Computed values

Task: estimate the HSE06 on r2SCAN geometries result for an O atom (bonded to 2 Ga and 2 Zn; 2.98 Å from the defect) at an O vacancy holding one H (charge +1; as H on metal; the missing O was bonded to 2 Ga and 1 Zn; nearest metals Ga at 1.8 Å, Zn at 2.0 Å, Ga at 3.1 Å, Ga at 3.5 Å and Zn at 3.6 Å) in a-GaZnO (Ga:Zn = 1:1) (remark: such values missed their lab check; a learned potential made the glass).
Answer: ¹⁷O QCC (C_Q) 2.22 MHz

Task: estimate the DD-PBE0 on HSE06 geometries result for Mg incorporated on the Hf sublattice adjacent to La incorporated on the Hf sublattice in ferroelectric orthorhombic hafnium dioxide (charge 0, spin 1/2, about C1 symmetry, nucleus: Mg with 7 O at 2.00 to 2.46 Å, part of the defect, 2.46 Å from the atom with the most spin) (remark: the electron may be partly the host's own).
Answer: ²⁵Mg NQCC 9.25 MHz and Voronoi spin population of the atom -0.001 electrons